{"formula": "gas-phase silylation reaction Ti(N(CH3)2)4 + SiH4 → Ti(N(CH3)2)3(SiH3) + HN(CH3)2", "xc": "ωB97X-D3(BJ)", "Ti-Si distance (new bond, first product) [Å]": 2.58, "Mayer bond order of the new Ti-Si bond in the first product": 0.87, "q_Ti (Hirshfeld, product 1) [e]": 0.40, "interatomic distance R(H-N) of the newly created bond in the second product [Å]": 1.01, "MBO(H–N) for the new bond in the second product": 0.98}
{"formula": "gas-phase silylation reaction Ti(CH3)Cl3 + Si2H6 → Ti(SiH3)Cl3 + SiH3CH3", "xc": "ωB97X-D3(BJ)", "Ti-Si distance (new bond, first product) [Å]": 2.51, "Mayer bond order of the new Ti-Si bond in the first product": 0.97, "q_Ti (Hirshfeld, product 1) [e]": 0.35, "interatomic distance R(Si-C) of the newly created bond in the second product [Å]": 1.87, "MBO(Si–C) for the new bond in the second product": 1.10, "Hirshfeld charge on Si in the second product [e]": 0.31}